{"compound": "AlLiK2P2", "space_group": "Ibam, no. 72", "method": "PET-OMAD-S (machine-learned potential)", "B_0 [GPa]": 30}
{"compound": "Ag3BrI2", "space_group": "Imm2, no. 44", "method": "DFT-PBEsol", "S-wave velocity of the polycrystalline material [km/s]": 0.995, "Debye temperature Θ_D from the average sound velocity [K]": 106.0}
{"compound": "Ni2Hf3Si4", "space_group": "C2/m, no. 12", "system": "Ge substitutional on Si (GeSi) (3-fold site), 1 in 12", "method": "vdW-DF3-opt2", "remark": "doubtful: it includes the strain energy of another functional's geometry", "substitutional energy [eV]": 0.5}
{"compound": "TiZrHf6N2", "space_group": "Fm-3m, no. 225", "method": "DFT (r2SCAN)", "mass per unit volume [g/cm³]": 11.46, "average nearest-neighbor distance ⟨d_NN⟩ [Å]": 2.424, "lattice parameter a [Å]": 8.953, "mean interatomic distance between zirconium and its 12 nearest neighbouring atoms [Å]": 3.166, "mean interatomic distance between titanium and its 12 nearest neighbouring atoms [Å]": 3.166}
{"compound": "X1-lutetium orthosilicate", "method": "SevenNet-0 (machine-learned potential)", "E_form [eV per atom]": -3.4}
{"compound": "Sn2Sc6Si", "space_group": "P-62m, no. 189", "method": "DFT (r2SCAN)", "atomic volume [Å³ per atom]": 22}
{"compound": "AlLuHF5", "space_group": "I4mm, no. 107", "method": "DFT (r2SCAN)", "E_form [eV per atom]": -3.5}
{"compound": "Pt3Ir", "space_group": "Pm-3m, no. 221", "system": "Ni substitutional on Ir (NiIr), 1 in 8", "method": "hybrid DFT (HSE06)", "average DOS within approximately ±0.4 eV of the Fermi level [states/eV per atom]": 1.052}
{"compound": "ScSbTe", "space_group": "Pnma, no. 62", "method": "DFT (r2SCAN)", "E_form [eV per atom]": -1.0}
{"compound": "RuPtP", "space_group": "F-43m", "system": "(110) surface, 3.9 Å film", "method": "DFT (LDA)", "average DOS within approximately ±0.2 eV of the Fermi level [states/eV per atom]": 1.351}
{"compound": "(0 1 0)-oriented PdCs2Sb2 surface", "space_group": "Cmcm, no. 63", "system": "7.5 Å film", "method": "DFT (r2SCAN)", "surface energy γ [J m-2]": 0.2}
{"compound": "(1 0 0)-oriented NiPt3La3 surface", "space_group": "Imm2, no. 44", "system": "8.1 Å film", "method": "hybrid DFT (HSE06)", "remark": "doubtful: it includes the strain energy of another functional's geometry", "surface energy γ [J m-2]": 1.0}
{"compound": "HgZnMg2Se2Te2", "space_group": "Amm2, no. 38", "method": "B1WC", "theoretical band gap [eV]": 1.7}
{"compound": "(1 0 0)-oriented Mo2Y2Ge2C surface", "space_group": "C2/m, no. 12", "system": "13.7 Å film", "method": "hybrid DFT (HSE06)", "average DOS within approximately ±0.2 eV of the Fermi level [states/eV per atom]": 0.315}
{"compound": "(11-20)-oriented GaTi2C surface", "space_group": "R-3m, no. 166", "system": "6.1 Å film", "method": "r²SCAN+SOC", "surface energy γ [J m-2]": 2.5}
{"compound": "In3Pt2Y2", "space_group": "C2/m, no. 12", "system": "neutral antisite In on the Pt sublattice (InPt), 28-atom cell", "method": "revTPSS", "average DOS within approximately ±0.4 eV of the Fermi level [states/eV per atom]": 0.558}